DFT results

Crystal; System; Theory; Remark; Stable charge across the gap of Al0.25Ga0.75N [e]
Si-on-Ga substitution close to the Al2O3/Al0.25Ga0.75N(0001) heterointerface; 3.4 Å inside Al0.25Ga0.75N from interface 1, Al2O3/Al0.25Ga0.75N on the (0001) Ga face; r2SCAN; "one site in one model; shallow levels aren't counted"; 1